We ran r2SCAN + SOC on Sc$_{4}$HfCo$_{5}$ [P4/mmm, tetragonal] and found that its magnetic anisotropy constant K is -0.038 MJ/m³ and its magnetocrystalline anisotropy (MCA) is -0.0073 meV per magnetic atom.
We ran r2SCAN meta-GGA on Ge3N4 [I-43d] (at 600 K) and found that its ω at 50% κ$_{ph}$ accumulation (100 nm grains) is 160 cm-1 and its ω at 90% κ$_{ph}$ accumulation (100 nm grains) is 315 cm-1.
When a random solid solution of Zn$_{0.875}$Ni$_{0.125}$O [P6$_{3}$mc, hexagonal] is calculated with HSE06 hybrid DFT, the theoretical band gap is 2.12 eV.
When Y$_{8}$CoAg$_{2}$ [Cm, monoclinic] is calculated with r2SCAN meta-GGA, the electric field gradient V$_{zz}$ at Co is -8.12 ×10²¹ V/m², the η of the EFG at Co is 0.55, the absolute value of the nuclear quadrupole coupling constant of cobalt is 82.5 MHz, the maximum cobalt nuclear quadrupole resonance (NQR) frequency is 17.1 MHz, the electric field gradient V$_{zz}$ at Ag is 4.72 ×10²¹ V/m² and the η of the EFG at Ag is 0.26.
When RbCuUS$_{3}$ [Cmcm, orthorhombic] is calculated with r2SCAN meta-GGA, the Rb 4p PDOS per atom integrated over occupied states is 6.0, the band center ε_4p − E$_{F}$ of occupied Rb states is -11.76 eV, the Cu 3d PDOS per atom integrated over occupied states is 9.7, the band center ε_3d − E$_{F}$ of occupied Cu states is -2.81 eV, the U 6d PDOS per atom integrated over occupied states is 2.5 and the U 5f PDOS per atom integrated over occupied states is 2.9.
When the 193Ir Mössbauer spectrum of Mn$_{5}$Ir [Amm2, orthorhombic] is calculated with r2SCAN meta-GGA, the Ir quadrupole splitting is 1.75 mm/s, the electric field gradient V$_{zz}$ at Ir is 11.3 ×10²¹ V/m² and the η of the EFG at Ir is 0.02.
We ran r2SCAN+rVV10 with HSE06 band edges on Sb(0001) bonded to α-cristobalite-structured SiO$_{2}$(001) and found that its electron Schottky barrier is 2.35 eV.
When the Sn$_{i}$ defect in Ba$_{2}$Sn [Pnma, orthorhombic] is calculated with r2SCAN with HSE06 band edges (remark: further charges may be stable), the E(0/+) - E$_{VBM}$ is 0.06 eV and the E$_{CBM}$ - E(0/+) is 0.30 eV.
When monoclinic K2RuF8 [C2/m, monoclinic] is calculated with r2SCAN meta-GGA, the net spin moment is 0.00 μB/atom.
When Y4CoCu3 [Pmm2] is calculated with r2SCAN meta-GGA, the mean spins by Hirshfeld partitioning (Co) is 1.17 μB.
When electrons in K2AgVS4 [Fddd] is calculated with HSE06 + SOC, the Seebeck coefficient at 300 K and a carrier concentration of 1e+18 cm⁻³ is -732 μV/K, the Seebeck coefficient at 300 K and a carrier concentration of 1e+19 cm⁻³ is -533 μV/K, the Seebeck coefficient at 300 K and a carrier concentration of 1e+20 cm⁻³ is -334 μV/K and the Seebeck coefficient at 300 K and a carrier concentration of 1e+21 cm⁻³ is -134 μV/K.
We ran r2SCAN+rVV10 with HSE06 band edges on cubic SrO(100) covered by rhombohedral Sb$_{2}$TeSe$_{2}$(0001) (remark: this method missed its lab check) and found that its valence-band edge of Sb$_{2}$TeSe$_{2}$ above that of SrO is 0.36 eV.
We ran r2SCAN + SOC on Hf3Mn2Fe [P4/mmm] and found that its magnetic anisotropy constant K is 5.20 MJ/m³ and its magnetocrystalline anisotropy (MCA) is 1.1 meV per magnetic atom.
We ran r2SCAN meta-GGA on Fe$_{2}$AlB$_{2}$ [Cmmm, orthorhombic] and found that its Cv (T = 50 K) is 4.0 J/(mol K).
When Tl$_{2}$PuS$_{2}$Cl$_{2}$ [Cmcm, orthorhombic] is calculated with r2SCAN+rVV10, the net spin moment is 0.57 μB/atom.
We ran HSE06 hybrid DFT on the Co$_{Sn}$ defect in ordered CdSn$_{0.5}$Si$_{0.5}$As$_{2}$ [I$\bar{4}$, tetragonal] and found that its E(2−/−) - E$_{VBM}$ is 0.53 eV and its E$_{CBM}$ - E(2−/−) is 0.38 eV.